Simulation summary

formula & space group & case & functional & remark & result \\
\hline
Ge$_{11}$Si & P1 & neutral vacancy on the Ge sublattice (VGe) (site 2 of 6), 36-atom simulation cell, Ge-rich chemical potentials & PBEsol & doubtful & defect formation energy 2.44 eV \\
Nb2WReSe8 & Pmm2 & neutral Re-on-Nb antisite (site 2 of 2), 24-atom cell, from the pure elements & MACE-MPA-0 (machine-learned potential) & doubtful: it includes the strain energy of another functional's geometry & defect formation energy 1.55 eV \\
Ti$_2$V$_3$C$_4$ & C2/m & Cr substituting for vanadium (Cr$_{V}$) (5-fold site), substitution level 1/9 & PBEsol+DMFT & - & maximum PM-phase persistent d-shell moment 0.336 μB; maximum equal-time d-shell moment 1.927 μB \\
Cd$_7$HgSe$_8$ & P3m1 & - & TM & - & calculated maximum gap around the Fermi energy 0.443 eV; calculated occupied-unoccupied gap 0.443 eV \\
Sr4In2Ga & - & (10-11) film, about 14 Å thick (on the ordered crystal's own axes), with Ca for the outermost Sr & PBEsol & - & electronic DOS in a window of about ±0.2 eV centered on the Fermi energy 0.972 states/eV per atom \\
W$_2$V$_2$S$_5$Te$_3$ & Pm & - & SCAN+rVV10 & - & formation energy -0.64 eV/atom \\
Mg$_2$Cd$_2$S$_3$Te & P3m1 & - & r²SCAN & - & volume per atom 26.3 Å³/atom \\
Ga5SbAs2Se3 & Pmm2 & - & PET-OMAD-S (machine-learned potential) & - & volume per atom 24.9 Å³/atom \\
LiMn$_3$Pt$_4$Sn$_4$ & P$\bar{4}$3m & - & PBEsol & - & calculated bandgap energy 0.00 eV \\
(11$\bar{2}$0)-oriented Ag$_4$CuIn surface & P3m1 & 7.3 Å slab & PBEsol & - & γ$_{surf}$ 0.85 J m⁻² \\
CsRbLa$_2$O$_4$ & P$\bar{6}$m2 & Ba substituting for La (BaLa), substitution level 1/8 & PBEsol & - & total spin magnetic moment of the cell 1 μB; largest local spin magnetic moment μ$_{spin}$ 0.134 μB \\
Y$_2$PtTe & - & film, in (11$\bar{2}$0) orientation,, ~10 Å thick, indexed on the ordered crystal's axes & LDA & - & electronic DOS in a window of about ±0.2 eV centered on the Fermi energy 0.550 states/eV per atom \\
(11$\bar{2}$0)-oriented KN$_3$ surface & R$\bar{3}$m & 6.2 Å slab & PBEsol & - & electron affinity 0.97 eV \\
OsAl2 & I4/mmm & (001) surface, 12.4 Å film & r²SCAN & - & nearest-neighbor distance averaged over all atoms 2.596 Å; slab thickness between the outermost nuclei 10.92 Å; shortest interatomic distance 2.584 Å \\
Cu2ZnSnS4 & Pmn21 & P substituting for S (site 3 of 3), 1 in 16 & r²SCAN & - & length of lattice vector a 7.612 Å; length of lattice vector b 6.609 Å; c 6.317 Å; mean dopant–neighbour distance over the 4 closest atoms 2.300 Å; ΔV$_{atom}$/V$_{atom}$ 0.177 % \\
YZnGe & P6$_3$/mmc & Al substituting for Zn (AlZn), substitution level 1/12 & r²SCAN & - & length of lattice vector a 4.188 Å; c 15.93 Å; mean dopant–neighbour distance over the 3 closest atoms 2.468 Å; ΔV$_{atom}$/V$_{atom}$ 0.186 % \\
NiPtSi$_4$ & P4/mmm & - & HSE06 & - & volume per atom 14.4 Å³/atom \\
(001)-oriented RuAsSe surface & P2$_1$/c & 8.5 Å slab & revTPSS & doubtful: a missing or small moment may come from starting with too little spin, or none & work function 4.82 eV \\
CrIr3 & P63/mmc & (0001) surface, 4.3 Å film & r²SCAN & - & electronic DOS in a window of about ±0.2 eV centered on the Fermi energy 1.149 states/eV per atom; spin polarisation of the electronic states near the Fermi level 27.43 %; largest local spin magnetic moment μ$_{spin}$ 3.119 μB \\
(11$\bar{2}$0)-oriented NbTi$_2$SiC$_4$ surface & P3m1 & 4.9 Å slab & PBEsol & - & work function 3.91 eV \\
InGaAlP$_3$ & Pm & neutral In on the Al site (InAl) (site 2 of 2), relative to the pure elements, supercell of 24 atoms & vdW-DF3-opt1 & doubtful: it includes the strain energy of another functional's geometry & defect formation energy 0.96 eV \\
RuRh$_2$NiAl$_4$ & Amm2 & Li substituting for Ni (LiNi), substitution level 1/4 & SOGGA & - & electronic DOS in a window of about ±0.4 eV centered on the Fermi energy 0.335 states/eV per atom \\
TiSn2PtSe8 & P1 & neutral Se interstitial, 24-atom cell & rVV10 & - & displacement d$_{max}$ of the most displaced host atom 0.972 Å \\
Ti2Co2Cu & P4/mbm & - & PBEsol & - & second-order elastic constant C$_{33}$ 255.5 GPa; second-order elastic constant C$_{44}$ 70.01 GPa; Poisson's ratio ν$_H$ in the Hill approximation 0.338; isotropic aggregate V$_P$ 6.036 km s⁻¹; v$_t$ (polycrystal) 2.986 km s⁻¹; Θ$_D$ (elastic) 427.3 K \\
Ti$_4$Ta$_3$NbC$_8$ & C2/m & - & PET-OMat-S (machine-learned potential) & - & formation energy -0.80 eV/atom \\
Hf$_4$CrN$_3$ & P6$_3$/mmc & - & PBEsol & - & electronic DOS in a window of about ±0.4 eV centered on the Fermi energy 0.496 states/eV per atom; spin polarisation of the electronic states near the Fermi level 5.36 %; Voigt–Reuss–Hill shear modulus 114.3 GPa; E$_{VRH}$ 285.1 GPa; second-order elastic constant C$_{11}$ 365.1 GPa; second-order elastic constant C$_{12}$ 126.7 GPa \\
(100)-oriented Sc$_5$AsSe$_5$ surface & C2/m & 17.1 Å slab & r²SCAN & - & work function 3.64 eV \\
(100)-oriented CaIrCoSi$_2$ surface & I$\bar{4}$m2 & 4.0 Å slab & HSEsol & - & electronic DOS in a window of about ±0.2 eV centered on the Fermi energy 0.344 states/eV per atom; spin polarisation of the electronic states near the Fermi level 11.09 %; largest local spin magnetic moment μ$_{spin}$ 1.783 μB \\
K3NaMo2O8 & P-3m1 & N substituting for O (3-fold site), 1 in 24 & PBEsol & - & substitutional energy 5.27 eV \\
Fr2TeCl6 & Fm-3m & - & PET-MAD-S 1.6 (machine-learned potential) & - & formation energy -1.55 eV/atom \\
(010)-oriented CdHg$_4$SeTe$_4$ surface & Imm2 & 6.8 Å slab & PBEsol & - & VBM depth below vacuum 4.91 eV \\
Cd$_2$Si$_2$Sb$_3$As & C2 & - & SevenNet-l3i5 (machine-learned potential) & - & v$_t$ (polycrystal) 1.657 km s⁻¹; Θ$_D$ (elastic) 179.4 K \\